Relaxed structures from a DFT study of SiH2I2 adsorbed on Si-terminated C54-TiSi2(111) precovered with 10.3 CH3 per nm²

They can include metastable forms and reference structures, such as a clean host or a free molecule. Learned potentials proposed many of the starting structures, and made any amorphous part.

A slab (C14H44I2Si49Ti24), relaxed in rev-vdW-DF2 with the first 30 atoms held:
133
Lattice="11.8869 0 0 -3.2621 11.4608 0 0 0 27.5" pbc="T T F"
Si 0.07 2.651 6
Si 6.014 2.651 6
Si 2.945 6.471 6
Si 8.889 6.471 6
Si -0.123 10.292 6
Si 5.82 10.292 6
Si 3.042 1.896 6.934
Si 8.986 1.896 6.934
Si -0.026 5.716 6.934
Si 5.917 5.716 6.934
Si 2.849 9.536 6.934
Si 8.792 9.536 6.934
Ti 5.072 0.384 7.256
Ti 11.016 0.384 7.256
Ti 2.004 4.204 7.256
Ti 7.947 4.204 7.256
Ti -1.065 8.024 7.256
Ti 4.879 8.024 7.256
Ti -0.968 3.448 8.19
Ti 4.975 3.448 8.19
Ti 1.907 7.269 8.19
Ti 7.85 7.269 8.19
Ti -1.162 11.089 8.19
Ti 4.782 11.089 8.19
Si 1.062 1.936 8.512
Si 7.005 1.936 8.512
Si 3.937 5.757 8.512
Si 9.88 5.757 8.512
Si 0.868 9.577 8.512
Si 6.812 9.577 8.512
Si 4.03 1.221 9.405
Si 3.771 8.821 9.438
Si -2.174 8.864 9.44
Si 9.936 1.237 9.481
Si 0.967 5.035 9.469
Si 6.926 4.996 9.467
Si 2.918 3.42 9.668
Si 5.785 7.229 9.656
Si -0.172 7.253 9.7
Si 2.701 11.064 9.674
Si 8.626 11.128 9.713
Si 8.957 3.462 9.832
Si 6.033 2.752 10.541
Si -0.221 10.334 10.472
Si 5.66 10.297 10.515
Si 2.838 6.504 10.71
Si -0.035 2.642 10.768
Si 8.779 6.545 10.785
Ti 4.849 4.915 11.05
Ti 7.676 8.839 11.042
Ti 7.856 1.07 11.057
Ti 2.1 1.16 11.075
Ti -1.033 5.083 11.123
Ti 1.719 8.803 11.093
Ti 1.976 4.276 11.831
Ti 4.791 8.01 11.791
Ti -1.216 8.163 11.833
Ti 5.039 0.368 11.866
Ti 10.698 0.394 11.901
Si 3.996 2.664 12.066
Ti 8.046 4.172 12.056
Si 6.737 6.405 12.201
Si -2.336 10.523 12.225
Si 3.679 10.229 12.314
Si 0.811 6.509 12.658
Si 10.68 3.157 12.853
H 1.718 1.536 13.034
Si 6.305 2.426 13.044
Si 6.083 9.898 13.034
Si -0.008 10.236 12.961
C 2.388 2.425 13.216
H 9.331 8.652 13.232
Si 8.861 1.816 13.298
Si 10.018 5.978 13.365
H 3.459 7.959 13.426
H 1.711 3.257 13.547
Si 3.274 5.44 13.623
C 9.413 7.744 13.888
H 11.184 0.328 13.958
C 6.989 5.586 13.97
H 5.04 7.213 13.991
C -3.027 11.17 13.953
H 2.916 2.166 14.148
H 7.585 4.626 14.051
C 3.936 7.166 14.059
H 8.354 7.626 14.142
C 2.981 10.735 14.051
H 2.115 11.438 14.067
H 5.983 5.274 14.281
H 0.993 0.327 14.45
C 0.832 7.109 14.535
H 0.337 2.211 14.644
C -0.278 3.112 14.559
H 2.641 9.826 14.569
H 8.625 10.314 14.602
H 3.766 11.216 14.642
H 0.361 3.992 14.719
H 1.656 7.819 14.676
H 7.407 6.224 14.76
H -0.079 7.653 14.812
H -1.944 8.044 14.804
C 6.13 9.59 14.95
C -0.099 10.474 14.898
C 5.969 2.497 14.955
H 4.908 2.746 15.084
H 3.696 7.469 15.09
H 3.194 0.079 15.183
C 8.899 1.522 15.203
C 9.955 5.431 15.23
H 6.7 8.669 15.16
H 9.478 4.45 15.342
H 0.96 6.283 15.251
H 5.114 9.445 15.344
H -1.022 10.034 15.301
H 6.144 1.533 15.448
H 10.884 3.074 15.377
C 3.346 4.733 15.413
H 0.75 9.975 15.383
H 9.898 1.165 15.491
H 6.561 3.262 15.476
H 6.597 10.41 15.51
H 8.182 0.775 15.56
H 2.988 3.706 15.558
H -0.948 5.394 15.711
H 8.705 2.452 15.758
H 4.361 4.811 15.834
H 9.345 6.161 15.781
H 2.708 5.396 16.022
H 0.05 0.306 16.838
I 9.118 8.729 17.894
Si 8.522 11.099 18.158
I 6.206 11.376 18.909
H 0.798 0.224 19.183

A slab (C14H44I2Si49Ti24), relaxed in rev-vdW-DF2 with the first 30 atoms held:
133
Lattice="11.8869 0 0 -3.2621 11.4608 0 0 0 27.5" pbc="T T F"
Si 0.07 2.651 6
Si 6.014 2.651 6
Si 2.945 6.471 6
Si 8.889 6.471 6
Si -0.123 10.292 6
Si 5.82 10.292 6
Si 3.042 1.896 6.934
Si 8.986 1.896 6.934
Si -0.026 5.716 6.934
Si 5.917 5.716 6.934
Si 2.849 9.536 6.934
Si 8.792 9.536 6.934
Ti 5.072 0.384 7.256
Ti 11.016 0.384 7.256
Ti 2.004 4.204 7.256
Ti 7.947 4.204 7.256
Ti -1.065 8.024 7.256
Ti 4.879 8.024 7.256
Ti -0.968 3.448 8.19
Ti 4.975 3.448 8.19
Ti 1.907 7.269 8.19
Ti 7.85 7.269 8.19
Ti -1.162 11.089 8.19
Ti 4.782 11.089 8.19
Si 1.062 1.936 8.512
Si 7.005 1.936 8.512
Si 3.937 5.757 8.512
Si 9.88 5.757 8.512
Si 0.868 9.577 8.512
Si 6.812 9.577 8.512
Si 4.026 1.218 9.409
Si 3.771 8.812 9.44
Si 9.944 1.223 9.48
Si 0.949 5.026 9.451
Si 6.935 5.008 9.485
Si -2.168 8.853 9.453
Si 2.937 3.418 9.686
Si 5.792 7.235 9.698
Si -0.161 7.253 9.709
Si 2.698 11.068 9.671
Si 8.656 11.119 9.736
Si 8.935 3.444 9.807
Si 6.006 2.755 10.532
Si -0.235 10.315 10.472
Si 5.684 10.328 10.525
Si 2.805 6.478 10.637
Si -0.014 2.61 10.735
Si 8.753 6.557 10.805
Ti 7.859 1.105 11.012
Ti 2.124 1.134 11.126
Ti 4.89 4.965 11.139
Ti -1.049 5.05 11.056
Ti 1.729 8.789 11.102
Ti 7.682 8.846 11.078
Ti 1.912 4.259 11.791
Ti 4.701 7.98 11.837
Ti -1.157 8.146 11.838
Ti 5.039 0.412 11.864
Ti 10.746 0.372 11.901
Si 3.976 2.712 12.092
Ti 8.075 4.128 12.079
Si 3.721 10.313 12.23
Si -2.355 10.418 12.328
Si 6.719 6.431 12.455
Si 0.64 6.327 12.731
Si 10.73 3.151 12.807
Si 0.038 10.255 12.939
Si 6.108 9.833 13.038
H 1.738 1.627 13.123
Si 6.236 2.557 13.092
Si 9.657 5.979 13.12
Si 8.937 1.745 13.238
C 2.415 2.512 13.291
Si 3.381 5.79 13.27
H 1.755 3.367 13.598
H 2.292 8.133 13.688
H 4.051 8.359 13.739
C 3.23 7.61 13.921
H -1.534 8.482 13.865
H 5.42 0.105 13.993
H 11.255 0.366 13.987
C 3.037 10.874 13.965
C -2.981 11.173 14.029
C 9.638 7.657 14.093
H 8.641 8.106 14.119
H 2.933 2.275 14.234
H 8.19 4.151 14.343
C 6.447 6.572 14.382
H 1.066 0.327 14.49
C -0.29 3.171 14.548
H 2.73 9.994 14.542
H 3.833 11.395 14.498
C 8.922 4.957 14.587
H 5.534 7.137 14.592
H 0.327 2.277 14.689
H 0.339 4.054 14.709
C 0.519 6.547 14.693
H 8.636 10.367 14.727
H 6.305 5.555 14.771
H 4.304 4.061 14.874
H 7.245 7.059 14.949
C 0.028 10.367 14.884
C 5.974 2.446 15.024
C 3.691 4.956 14.98
H 3.284 7.5 15.018
H 0.4 7.601 14.978
C 6.148 9.724 14.974
H 9.73 4.464 15.133
H -0.338 5.996 15.106
H -1.958 7.362 15.112
C 8.96 1.564 15.159
H 4.91 2.249 15.228
H 1.406 6.162 15.208
H 0.175 11.399 15.237
H 8.414 5.641 15.269
H 6.907 8.997 15.292
H 0.841 9.755 15.3
H -0.916 9.995 15.305
H 10.856 3.148 15.355
H 2.723 4.639 15.406
H 5.18 9.386 15.377
H 6.401 10.681 15.44
H 8.291 0.788 15.546
H 9.977 1.279 15.458
H 6.536 1.636 15.493
H 6.255 3.384 15.529
H 8.71 2.504 15.671
H 4.176 5.62 15.711
H 11.116 0.814 17.209
I 2.271 1.875 17.558
I -2.496 9.54 18.011
Si 0.329 0.492 18.152
H -0.033 0.804 19.558

A slab (C14H44I2Si49Ti24), relaxed in rev-vdW-DF2 with the first 30 atoms held:
133
Lattice="11.8869 0 0 -3.2621 11.4608 0 0 0 27.5" pbc="T T F"
Si 0.07 2.651 6
Si 6.014 2.651 6
Si 2.945 6.471 6
Si 8.889 6.471 6
Si -0.123 10.292 6
Si 5.82 10.292 6
Si 3.042 1.896 6.934
Si 8.986 1.896 6.934
Si -0.026 5.716 6.934
Si 5.917 5.716 6.934
Si 2.849 9.536 6.934
Si 8.792 9.536 6.934
Ti 5.072 0.384 7.256
Ti 11.016 0.384 7.256
Ti 2.004 4.204 7.256
Ti 7.947 4.204 7.256
Ti -1.065 8.024 7.256
Ti 4.879 8.024 7.256
Ti -0.968 3.448 8.19
Ti 4.975 3.448 8.19
Ti 1.907 7.269 8.19
Ti 7.85 7.269 8.19
Ti -1.162 11.089 8.19
Ti 4.782 11.089 8.19
Si 1.062 1.936 8.512
Si 7.005 1.936 8.512
Si 3.937 5.757 8.512
Si 9.88 5.757 8.512
Si 0.868 9.577 8.512
Si 6.812 9.577 8.512
Si 4.026 1.218 9.409
Si 3.769 8.813 9.441
Si 9.943 1.223 9.479
Si 0.948 5.027 9.45
Si 6.936 5.008 9.484
Si -2.168 8.853 9.453
Si 2.936 3.418 9.684
Si 5.791 7.235 9.698
Si -0.162 7.255 9.71
Si 2.697 11.069 9.672
Si 8.657 11.118 9.736
Si 8.935 3.444 9.807
Si 6.009 2.757 10.533
Si -0.233 10.315 10.475
Si 5.682 10.327 10.524
Si 2.805 6.479 10.635
Si -0.014 2.61 10.734
Si 8.754 6.558 10.813
Ti 7.859 1.105 11.016
Ti 2.124 1.135 11.123
Ti -1.05 5.05 11.055
Ti 4.89 4.967 11.135
Ti 1.729 8.79 11.107
Ti 7.68 8.845 11.075
Ti 1.913 4.259 11.788
Ti 4.7 7.98 11.836
Ti -1.154 8.15 11.841
Ti 5.036 0.409 11.866
Ti 10.742 0.371 11.898
Si 3.981 2.714 12.085
Ti 8.077 4.127 12.081
Si 3.719 10.315 12.235
Si -2.358 10.418 12.314
Si 6.719 6.431 12.452
Si 0.64 6.326 12.729
Si 10.724 3.146 12.801
Si 6.105 9.834 13.037
Si 0.023 10.272 12.957
H 1.745 1.628 13.126
Si 6.241 2.55 13.094
Si 9.666 5.977 13.125
Si 8.936 1.735 13.249
C 2.418 2.517 13.286
Si 3.384 5.789 13.266
H 1.759 3.369 13.598
H 2.293 8.132 13.682
H 4.052 8.357 13.74
C 3.23 7.609 13.917
H -1.533 8.484 13.869
H 5.414 0.101 13.996
H 11.236 0.367 13.968
C 3.027 10.866 13.97
C -2.995 11.179 14.003
C 9.642 7.658 14.097
H 8.643 8.101 14.12
H 2.953 2.284 14.22
H 8.202 4.147 14.345
C 6.449 6.568 14.38
H 1.045 0.338 14.467
C -0.293 3.164 14.538
H 2.713 9.984 14.541
H 3.822 11.381 14.513
C 8.931 4.956 14.591
H 5.537 7.133 14.592
H 0.323 2.268 14.671
H 0.333 4.049 14.7
C 0.525 6.547 14.691
H 8.626 10.377 14.705
H 6.309 5.551 14.768
H 4.324 4.071 14.871
H 7.248 7.053 14.946
C -0.01 10.404 14.91
C 5.977 2.443 15.026
C 3.698 4.956 14.975
H 3.28 7.497 15.013
H 0.409 7.602 14.975
C 6.151 9.721 14.973
H 9.738 4.466 15.14
H -0.329 5.997 15.109
H -1.953 7.363 15.117
C 8.964 1.558 15.171
H 4.911 2.256 15.231
H 1.413 6.16 15.203
H 0.121 11.447 15.243
H 10.855 3.135 15.347
H 8.418 5.638 15.272
H 6.912 8.993 15.284
H 0.814 9.815 15.338
H -0.951 10.024 15.333
H 2.732 4.628 15.396
H 5.185 9.38 15.377
H 6.404 10.677 15.441
H 9.977 1.272 15.486
H 6.532 1.627 15.494
H 6.266 3.378 15.531
H 8.289 0.785 15.555
H 8.71 2.499 15.679
H 4.169 5.624 15.711
H 2.291 2.077 16.351
Si 1.797 2.058 17.753
I 0.15 0.25 17.958
I 0.815 4.249 18.254
H 2.897 1.802 18.718

A slab (C14H44I2Si49Ti24), relaxed in rev-vdW-DF2 with the first 30 atoms held:
133
Lattice="11.8869 0 0 -3.2621 11.4608 0 0 0 27.5" pbc="T T F"
Si 0.07 2.651 6
Si 6.014 2.651 6
Si 2.945 6.471 6
Si 8.889 6.471 6
Si -0.123 10.292 6
Si 5.82 10.292 6
Si 3.042 1.896 6.934
Si 8.986 1.896 6.934
Si -0.026 5.716 6.934
Si 5.917 5.716 6.934
Si 2.849 9.536 6.934
Si 8.792 9.536 6.934
Ti 5.072 0.384 7.256
Ti 11.016 0.384 7.256
Ti 2.004 4.204 7.256
Ti 7.947 4.204 7.256
Ti -1.065 8.024 7.256
Ti 4.879 8.024 7.256
Ti -0.968 3.448 8.19
Ti 4.975 3.448 8.19
Ti 1.907 7.269 8.19
Ti 7.85 7.269 8.19
Ti -1.162 11.089 8.19
Ti 4.782 11.089 8.19
Si 1.062 1.936 8.512
Si 7.005 1.936 8.512
Si 3.937 5.757 8.512
Si 9.88 5.757 8.512
Si 0.868 9.577 8.512
Si 6.812 9.577 8.512
Si 4.021 1.215 9.408
Si 0.943 5.03 9.447
Si 3.772 8.814 9.445
Si -2.163 8.869 9.447
Si 9.947 1.231 9.48
Si 6.913 5.006 9.462
Si 2.931 3.414 9.683
Si -0.152 7.261 9.712
Si 5.767 7.255 9.709
Si 2.702 11.074 9.673
Si 8.658 11.125 9.737
Si 8.929 3.449 9.794
Si 6 2.743 10.53
Si -0.232 10.314 10.476
Si 5.718 10.355 10.518
Si 2.808 6.485 10.625
Si -0.02 2.616 10.741
Si 8.807 6.588 10.74
Ti 7.867 1.115 11.02
Ti 2.12 1.132 11.129
Ti 4.863 4.947 11.106
Ti -1.055 5.048 11.052
Ti 1.737 8.784 11.108
Ti 7.707 8.86 11.075
Ti 1.902 4.258 11.785
Ti -1.158 8.153 11.831
Ti 5.042 0.399 11.868
Ti 10.759 0.399 11.908
Ti 4.751 7.914 11.993
Si 3.966 2.705 12.098
Ti 8.064 4.121 12.06
Si 6.792 6.421 12.204
Si 3.739 10.322 12.222
Si -2.352 10.428 12.34
Si 0.593 6.305 12.733
Si 10.717 3.183 12.819
Si 6.101 9.934 13.046
Si 0.029 10.263 12.955
H 1.736 1.626 13.143
Si 6.227 2.562 13.082
Si 9.624 5.972 13.093
Si 3.336 5.821 13.24
Si 8.942 1.76 13.255
C 2.403 2.519 13.303
H 1.733 3.369 13.598
H 2.131 8.151 13.579
H 3.856 8.46 13.713
C 3.078 7.656 13.853
H -1.502 8.437 13.88
H 5.404 0.109 13.974
H 11.261 0.393 13.991
C 6.306 6.799 14.045
C 3.031 10.887 13.954
C -2.98 11.191 14.037
C 9.64 7.636 14.093
H 8.659 8.119 14.12
H 2.927 2.3 14.247
H 5.429 7.45 14.203
H 8.005 4.187 14.252
H 1.07 0.339 14.499
C 8.731 4.995 14.517
H 6.068 5.83 14.499
H 2.722 10.015 14.543
H 3.816 11.422 14.492
C -0.33 3.229 14.573
H 7.105 7.286 14.609
H 0.375 4.056 14.699
C 0.486 6.491 14.7
H 8.626 10.393 14.739
H 0.197 2.287 14.77
H 4.497 4.278 14.874
C 0.013 10.347 14.904
C 5.952 2.466 15.011
C 3.74 5.059 14.965
H 0.415 7.544 15.007
H 3.084 7.552 14.951
C 6.127 9.801 14.991
H 8.173 5.72 15.117
H -0.392 5.97 15.104
H -1.975 7.321 15.112
C 8.934 1.616 15.181
H 4.872 2.36 15.202
H 9.476 4.514 15.16
H 1.358 6.054 15.202
H 6.882 9.08 15.329
H 0.828 9.729 15.31
H -0.931 9.974 15.327
H 0.168 11.374 15.268
H 10.8 3.327 15.361
H 2.838 4.583 15.387
H 5.151 9.462 15.377
H 9.946 1.351 15.518
H 6.441 1.608 15.478
H 6.306 3.375 15.524
H 6.368 10.759 15.462
H 8.258 0.847 15.57
H 8.659 2.565 15.661
H 4.099 5.799 15.697
I 2.205 1.964 17.47
H 5.216 3.064 17.96
I 2.385 11.312 18.141
Si 4.425 1.944 18.529
H 4.224 2.088 19.993

A slab (C14H44I2Si49Ti24), relaxed in rev-vdW-DF2 with the first 30 atoms held:
133
Lattice="11.8869 0 0 -3.2621 11.4608 0 0 0 27.5" pbc="T T F"
Si 0.07 2.651 6
Si 6.014 2.651 6
Si 2.945 6.471 6
Si 8.889 6.471 6
Si -0.123 10.292 6
Si 5.82 10.292 6
Si 3.042 1.896 6.934
Si 8.986 1.896 6.934
Si -0.026 5.716 6.934
Si 5.917 5.716 6.934
Si 2.849 9.536 6.934
Si 8.792 9.536 6.934
Ti 5.072 0.384 7.256
Ti 11.016 0.384 7.256
Ti 2.004 4.204 7.256
Ti 7.947 4.204 7.256
Ti -1.065 8.024 7.256
Ti 4.879 8.024 7.256
Ti -0.968 3.448 8.19
Ti 4.975 3.448 8.19
Ti 1.907 7.269 8.19
Ti 7.85 7.269 8.19
Ti -1.162 11.089 8.19
Ti 4.782 11.089 8.19
Si 1.062 1.936 8.512
Si 7.005 1.936 8.512
Si 3.937 5.757 8.512
Si 9.88 5.757 8.512
Si 0.868 9.577 8.512
Si 6.812 9.577 8.512
Si 4.025 1.217 9.409
Si 3.77 8.814 9.441
Si 9.943 1.224 9.48
Si 0.948 5.026 9.451
Si 6.935 5.008 9.485
Si -2.169 8.853 9.453
Si 2.937 3.417 9.685
Si 5.79 7.235 9.7
Si -0.161 7.253 9.709
Si 2.698 11.069 9.673
Si 8.656 11.118 9.735
Si 8.935 3.444 9.805
Si 6.005 2.755 10.527
Si -0.236 10.313 10.473
Si 5.681 10.329 10.524
Si 2.807 6.479 10.634
Si -0.015 2.609 10.737
Si 8.755 6.559 10.806
Ti 7.859 1.108 11.018
Ti 2.123 1.132 11.126
Ti -1.05 5.049 11.056
Ti 4.89 4.965 11.138
Ti 1.728 8.79 11.105
Ti 7.68 8.847 11.077
Ti 1.913 4.26 11.79
Ti 4.698 7.983 11.84
Ti -1.158 8.145 11.837
Ti 5.032 0.41 11.865
Ti 10.746 0.372 11.9
Si 3.974 2.713 12.09
Ti 8.081 4.129 12.078
Si 3.715 10.318 12.235
Si -2.359 10.415 12.325
Si 6.721 6.434 12.446
Si 0.64 6.327 12.73
Si 10.729 3.15 12.808
Si 0.029 10.256 12.946
Si 6.102 9.844 13.037
H 1.739 1.633 13.127
Si 6.24 2.553 13.073
Si 9.66 5.973 13.123
Si 8.943 1.734 13.25
C 2.417 2.517 13.294
Si 3.383 5.796 13.265
H 1.76 3.374 13.599
H 2.285 8.137 13.688
H 4.041 8.371 13.735
C 3.226 7.617 13.918
H -1.531 8.473 13.867
H 5.407 0.11 13.996
H 11.25 0.365 13.982
C 3.025 10.881 13.969
C -2.985 11.171 14.023
C 9.638 7.652 14.096
H 8.642 8.102 14.116
H 2.936 2.283 14.237
H 8.183 4.142 14.33
C 6.446 6.578 14.373
H 1.061 0.325 14.486
C -0.289 3.17 14.55
H 2.718 10.001 14.547
H 3.819 11.403 14.506
C 8.913 4.948 14.582
H 5.536 7.147 14.583
H 0.323 2.271 14.684
H 0.341 4.051 14.711
C 0.52 6.543 14.694
H 8.63 10.368 14.722
H 6.3 5.562 14.761
H 4.31 4.073 14.875
H 7.247 7.059 14.939
C 0.008 10.362 14.894
C 5.982 2.466 15.002
C 3.697 4.968 14.977
H 3.282 7.505 15.014
H 0.404 7.597 14.98
C 6.138 9.728 14.973
H 9.715 4.452 15.134
H -0.337 5.994 15.107
H -1.963 7.358 15.117
C 8.963 1.56 15.175
H 4.919 2.264 15.207
H 1.407 6.155 15.207
H 0.153 11.395 15.247
H 8.399 5.63 15.263
H 6.888 8.989 15.287
H 0.827 9.757 15.309
H -0.935 9.987 15.318
H 10.856 3.146 15.356
H 2.732 4.651 15.407
H 5.165 9.398 15.372
H 6.399 10.679 15.445
H 9.975 1.27 15.489
H 6.55 1.666 15.48
H 6.257 3.413 15.491
H 8.284 0.791 15.56
H 8.712 2.504 15.679
H 4.182 5.636 15.704
I 2.176 1.948 17.464
H 5.179 3.081 17.935
I 2.375 11.334 18.136
Si 4.398 1.958 18.516
H 4.201 2.112 19.981

A slab (C14H44I2Si49Ti24), relaxed in rev-vdW-DF2 with the first 30 atoms held:
133
Lattice="11.8869 0 0 -3.2621 11.4608 0 0 0 27.5" pbc="T T F"
Si 0.07 2.651 6
Si 6.014 2.651 6
Si 2.945 6.471 6
Si 8.889 6.471 6
Si -0.123 10.292 6
Si 5.82 10.292 6
Si 3.042 1.896 6.934
Si 8.986 1.896 6.934
Si -0.026 5.716 6.934
Si 5.917 5.716 6.934
Si 2.849 9.536 6.934
Si 8.792 9.536 6.934
Ti 5.072 0.384 7.256
Ti 11.016 0.384 7.256
Ti 2.004 4.204 7.256
Ti 7.947 4.204 7.256
Ti -1.065 8.024 7.256
Ti 4.879 8.024 7.256
Ti -0.968 3.448 8.19
Ti 4.975 3.448 8.19
Ti 1.907 7.269 8.19
Ti 7.85 7.269 8.19
Ti -1.162 11.089 8.19
Ti 4.782 11.089 8.19
Si 1.062 1.936 8.512
Si 7.005 1.936 8.512
Si 3.937 5.757 8.512
Si 9.88 5.757 8.512
Si 0.868 9.577 8.512
Si 6.812 9.577 8.512
Si 4.027 1.222 9.407
Si 3.769 8.822 9.436
Si -2.173 8.864 9.443
Si 9.936 1.238 9.482
Si 0.965 5.034 9.472
Si 6.927 4.999 9.468
Si 2.918 3.418 9.671
Si -0.167 7.25 9.699
Si 5.786 7.233 9.655
Si 2.701 11.064 9.673
Si 8.628 11.127 9.721
Si 8.957 3.463 9.836
Si 6.029 2.749 10.538
Si -0.225 10.332 10.466
Si 5.659 10.3 10.516
Si 2.841 6.498 10.7
Si -0.033 2.639 10.769
Si 8.791 6.559 10.791
Ti 7.672 8.839 11.045
Ti 2.097 1.15 11.082
Ti 7.856 1.075 11.051
Ti 4.853 4.913 11.056
Ti -1.033 5.083 11.134
Ti 1.712 8.795 11.092
Ti 1.972 4.277 11.833
Ti 4.787 8.015 11.789
Ti -1.191 8.169 11.827
Ti 5.047 0.381 11.861
Ti 10.695 0.395 11.906
Si 3.989 2.665 12.064
Ti 8.049 4.18 12.061
Si 6.741 6.418 12.184
Si -2.368 10.479 12.247
Si 3.681 10.236 12.302
Si 0.795 6.497 12.7
Si 10.688 3.145 12.855
Si 0.01 10.247 12.929
H 1.722 1.54 13.043
Si 6.295 2.455 13.047
Si 6.085 9.894 13.036
C 2.396 2.427 13.223
Si 8.852 1.822 13.295
Si 10.007 5.968 13.391
H 3.421 7.978 13.411
H 1.725 3.263 13.555
Si 3.286 5.457 13.604
H -1.967 8.707 13.586
H 5.027 7.263 13.945
H 8.393 7.915 13.883
H 11.199 0.328 13.976
C 7.016 5.659 13.968
C 3.923 7.194 14.035
C 9.475 7.75 13.962
C 2.984 10.749 14.038
C -3.019 11.16 13.979
H 7.584 4.686 14.071
H 2.121 11.456 14.06
H 2.92 2.165 14.157
H 6.01 5.386 14.317
H 1.011 0.314 14.466
H 0.376 2.2 14.618
C -0.261 3.086 14.555
C 0.804 7.053 14.591
H 2.644 9.841 14.557
H 8.623 10.315 14.638
H 3.773 11.228 14.624
H 0.358 3.977 14.733
H 7.47 6.335 14.703
H 1.645 7.737 14.762
H -0.096 7.614 14.87
C -0.071 10.448 14.863
C 5.958 2.511 14.958
H -2.127 7.788 15.024
C 6.133 9.578 14.952
H 4.889 2.72 15.092
H 3.704 7.49 15.072
H 3.255 0.043 15.171
C 8.886 1.518 15.2
C 9.902 5.327 15.227
H 6.686 8.647 15.16
H 9.5 4.312 15.292
H 0.904 6.206 15.287
H 5.112 9.45 15.343
H 0.764 9.913 15.333
H -1.002 10.028 15.267
H 10.914 3.01 15.382
C 3.381 4.756 15.393
H 9.892 1.174 15.477
H 6.17 1.556 15.452
H 6.524 3.3 15.475
H 3.031 3.726 15.538
H 6.615 10.389 15.513
H 8.182 0.756 15.552
H -1.017 5.353 15.745
H 8.679 2.441 15.763
H 4.401 4.841 15.802
H 9.218 5.989 15.775
H 2.743 5.414 16.008
H 10.839 0.278 17.273
I 1.887 1.564 17.75
I -2.543 9.105 17.952
Si -3.202 11.456 18.22
H 11.537 0.187 19.635

A slab (C14H42Si48Ti24), relaxed in rev-vdW-DF2 with the first 30 atoms held:
128
Lattice="11.8869 0 0 -3.2621 11.4608 0 0 0 27.5" pbc="T T F"
Si 0.07 2.651 6
Si 6.014 2.651 6
Si 2.945 6.471 6
Si 8.889 6.471 6
Si -0.123 10.292 6
Si 5.82 10.292 6
Si 3.042 1.896 6.934
Si 8.986 1.896 6.934
Si -0.026 5.716 6.934
Si 5.917 5.716 6.934
Si 2.849 9.536 6.934
Si 8.792 9.536 6.934
Ti 5.072 0.384 7.256
Ti 11.016 0.384 7.256
Ti 2.004 4.204 7.256
Ti 7.947 4.204 7.256
Ti -1.065 8.024 7.256
Ti 4.879 8.024 7.256
Ti -0.968 3.448 8.19
Ti 4.975 3.448 8.19
Ti 1.907 7.269 8.19
Ti 7.85 7.269 8.19
Ti -1.162 11.089 8.19
Ti 4.782 11.089 8.19
Si 1.062 1.936 8.512
Si 7.005 1.936 8.512
Si 3.937 5.757 8.512
Si 9.88 5.757 8.512
Si 0.868 9.577 8.512
Si 6.812 9.577 8.512
Si 4.028 1.221 9.407
Si 3.768 8.822 9.436
Si -2.173 8.864 9.443
Si 9.937 1.237 9.482
Si 0.965 5.034 9.472
Si 6.927 5 9.468
Si 2.918 3.418 9.669
Si -0.167 7.25 9.7
Si 5.785 7.233 9.654
Si 2.701 11.066 9.674
Si 8.63 11.127 9.722
Si 8.957 3.463 9.835
Si 6.034 2.752 10.539
Si -0.225 10.329 10.468
Si 5.659 10.299 10.516
Si 2.842 6.499 10.7
Si -0.033 2.639 10.768
Si 8.792 6.559 10.794
Ti 7.672 8.837 11.044
Ti 2.098 1.149 11.081
Ti 7.858 1.074 11.055
Ti 4.852 4.914 11.051
Ti -1.034 5.081 11.133
Ti 1.712 8.795 11.094
Ti 1.976 4.276 11.831
Ti 4.787 8.016 11.788
Ti -1.191 8.17 11.829
Ti 5.044 0.376 11.865
Ti 10.694 0.394 11.903
Si 3.995 2.665 12.06
Ti 8.047 4.178 12.059
Si 6.74 6.418 12.181
Si -2.369 10.478 12.24
Si 3.68 10.235 12.306
Si 0.794 6.496 12.696
Si 10.689 3.144 12.855
Si 0 10.256 12.943
H 1.726 1.539 13.041
Si 6.302 2.445 13.046
Si 6.083 9.895 13.039
C 2.398 2.428 13.217
Si 8.86 1.815 13.303
Si 10.004 5.966 13.388
H 3.416 7.965 13.411
H 1.724 3.262 13.548
Si 3.278 5.449 13.613
H -1.987 8.708 13.585
H 5.027 7.252 13.93
H 8.392 7.897 13.911
H 11.192 0.337 13.96
C 7.008 5.652 13.963
C 3.924 7.184 14.034
C 9.476 7.747 13.973
C 2.975 10.743 14.041
C -3.027 11.166 13.963
H 2.926 2.171 14.149
H 7.577 4.68 14.066
H 2.111 11.451 14.06
H 6.001 5.377 14.306
H 1.001 0.319 14.452
H 0.381 2.205 14.619
C -0.257 3.09 14.554
C 0.805 7.05 14.587
H 2.631 9.835 14.555
H 8.61 10.326 14.625
H 3.76 11.221 14.633
H 0.358 3.983 14.727
H 7.457 6.325 14.702
H 1.65 7.728 14.761
H -0.092 7.616 14.864
C -0.096 10.451 14.884
C 5.968 2.508 14.956
H -2.106 7.781 15.03
C 6.129 9.572 14.955
H 4.898 2.712 15.091
H 3.719 7.485 15.072
H 3.206 0.048 15.193
C 8.897 1.503 15.207
C 9.889 5.318 15.218
H 6.659 8.626 15.152
H 9.489 4.301 15.278
H 0.898 6.202 15.283
H 5.107 9.463 15.345
H -1.019 10.008 15.284
H 10.916 3.015 15.378
C 3.366 4.748 15.403
H 0.752 9.936 15.351
H 8.188 0.74 15.548
H 9.899 1.156 15.495
H 6.187 1.557 15.454
H 6.531 3.302 15.468
H 6.629 10.367 15.524
H 2.995 3.726 15.555
H -1.032 5.345 15.739
H 8.684 2.423 15.77
H 4.388 4.81 15.809
H 9.203 5.975 15.768
H 2.746 5.421 16.019
